Within LDA, lithium aluminum selenide (LiAlSe2) (space group #122) (-0.8% uniaxial strain along [100]) is found to have a hole mass (harmonic mean over directions) of 0.523 m_e, an energy relative to the unstrained cell of 0.157 meV/atom and a uniaxial stress, positive in tension of -0.262 GPa. Ag2Bi2ZrO4Se2 (space group I4/mmm) (+1.5% biaxial strain in the (001) plane) was studied in r2SCAN, where its hole mass (harmonic mean over directions) equals 0.656 m_e, its median energy of the optical transitions equals 4.418 eV, its energy relative to the unstrained cell equals 5.799 meV/atom and its mean in-plane stress, positive in tension equals 3.789 GPa. K2CuCoH6 (space group #164) was studied in PBEsol (remark: doubtful), where its hole mass (harmonic mean over directions) equals 1.818 m_e. Al6Se5S (space group #156) was studied in rev-vdW-DF2, where its hole mass (harmonic mean over directions) equals 0.426 m_e. Within PBEsol, Ba2Al2O5 (space group #71) (remark: doubtful) is found to have a hole mass (harmonic mean over directions) of 1.905 m_e. Within HSE06, CsRbAg6Te4 (space group #12) (+0.8% uniaxial strain along [001]) (remark: doubtful: the result may have an error that comes from the set-up or the analysis) is found to have a hole mass (harmonic mean over directions) of 0.658 m_e. Within r2SCAN, SbAs3Te6 (space group P21/m) is found to have a hole mass (harmonic mean over directions) of 0.339 m_e. Within PBEsol, CaSrSTe (space group #160) is found to have a hole mass (harmonic mean over directions) of 0.390 m_e, a shear modulus (Hill average) of 28.98 GPa, a Young's modulus (Hill average) of 71.84 GPa, an elastic constant C11 of 80.71 GPa and an elastic constant C12 of 25.18 GPa. Within r²SCAN+D3(BJ), C4H9NO3 (space group #19) (remark: doubtful) is found to have a hole mass (harmonic mean over directions) of 2.332 m_e. C7H6N4Se (space group #2) was studied in HSE06+D3(BJ) (remark: doubtful), where its hole mass (harmonic mean over directions) equals 2.091 m_e. aluminum arsenate (AlAsO4) (space group #20) (-1% biaxial strain in the (001) plane) was studied in HLE16, where its hole mass (harmonic mean over directions) equals 3.372 m_e. Within PBEsol, BaZrN2 (space group #129) is found to have a hole mass (harmonic mean over directions) of 0.456 m_e. Cu2InAlO4 (space group #10) (+1% biaxial strain in the (100) plane) was studied in PBEsol (remark: doubtful), where its hole mass (harmonic mean over directions) equals 1.168 m_e. Mg2SnS2Te (space group #156) was studied in TASK, where its hole mass (harmonic mean over directions) equals 0.600 m_e. lead carbonate (PbCO3) (space group #59) (on the lattice of BaCO3) was studied in HSE06 (remark: doubtful), where its hole mass (harmonic mean over directions) equals 2.800 m_e. Ga2TeSe2 (space group #1) was studied in AM05, where its hole mass (harmonic mean over directions) equals 0.333 m_e.